Within EV93, the (100) surface plane of ordered InP0.6As0.4 in C2, #5 (4.7 Å thick film) is found to have a work function of 3.80 eV.
The (110) surface of CrMn2Si in Fm-3m (5.9 Å film) was studied in DFT-LDA (remark: doubtful), where its work function equals 4.90 eV.
A thin film exposing the (100) face of MgHfZn (slab thickness of about 8 Å) was studied in HSE12s (remark: doubtful: this k-mesh is coarse for a metal), where its work function equals 3.52 eV.
Within HISS+SOC, the (100) surface plane of AuAgIn in I4mm, #107 (10.7 Å thick film) is found to have a work function of 4.43 eV.
A thin film exposing the (001) face of Y3Cu2Zn4 (about 8 Å thick, orientation given in the ordered crystal's axes, with scandium in place of the outermost yttrium) was studied in DFT-LDA, where its work function equals 3.94 eV.
Within DFT (PBEsol), the (110) surface of Nb5Mo4Ru in P4/mmm (9.0 Å film) is found to have a work function of 4.55 eV.
Within HISS, the (010) surface of Sc2CuSe in Cmcm (10.5 Å film) is found to have a work function of 3.46 eV.
The (010) surface plane of Sc4NS in C2/m, #12 (6.7 Å thick film) was studied in DFT-LDA, where its work function equals 3.15 eV.